First-principles data

Within WC, ScCoBC (Pmm2) (3/3 superlattice) is found to have a density of states within about 0.4 eV of the Fermi energy of 0.582 states/eV per atom. K2InGaS4 (P1) (2/2 superlattice) was studied in PBEsol (remark: doubtful: the cells may differ in a second way, such as a distortion that only some of them made, so their differences needn't come from the stated change), where its conduction-band effective mass equals 0.39 mₑ.